With r2SCAN, we obtain for Ni<sub>2</sub>O(PO<sub>4</sub>) (space group Pnma, orthorhombic) a shear modulus of 67 GPa and a Young's modulus of 177 GPa.
With r2SCAN0, we obtain for PdPtF<sub>6</sub> (space group R-3, rhombohedral) a calculated least direct gap of 4.93 eV, a density of 6.59 g/cm³ and an energy above competing phases of -105 meV/atom.
Calculations on GdScO<sub>3</sub> (space group Pnma, orthorhombic) with r2SCAN yield an energy to sulfide it with H2S of -0.60 eV per H₂S.
Calculations on the dilute limit of As doping in Co<sub>8</sub>Ir (space group I4/mmm, tetragonal) with r2SCAN yield a heat of solution of As of 0.30 eV, a heat of solution of As at saturation of 1.14 eV and a change of volume by one atom of As of -2.5 Å³.